Computed values

formula & space group & method & result \\
\hline
Tl3ThF7 & Cm & DFT (r2SCAN) & number of electrons in occupied 5f states per Th atom 0.6; VBM-referenced center of mass of the occupied Th 5f partial DOS -2.50 eV; number of electrons in occupied 2p states per F atom 5.5; VBM-referenced center of mass of the occupied F 2p partial DOS -2.51 eV \\
ScPdGa & P63/mmc & DFT (r2SCAN) & R at λ = 450 nm 44 %; R at λ = 550 nm 48 %; R at λ = 633 nm 52 %; R at λ = 650 nm 52 % \\
NbNi6Cu & P-6m2 & DFT (r2SCAN) & absorption cross section per unit volume of a small sphere in water from 400 to 700 nm 10 μm²/μm³; absorption cross section per unit volume of a small sphere in water from 700 to 1350 nm 3.5 μm²/μm³ \\
PdAg₄Au₃ & C2/m & DFT (r2SCAN) & heat of formation -0.08 eV per atom \\